Calculated properties

formula	symmetry	case	functional	DOS within ~0.2 eV of E_F [states/eV per atom]
NbAuAl(11-20)	P-6m2	slab thickness = 10.9 Å	PBEsol	0.687